{"compound": "CsReO4(141) surface", "space_group": "No. 60", "method": "r2SCAN+rVV10", "surface energy [J/m2]": 0.23}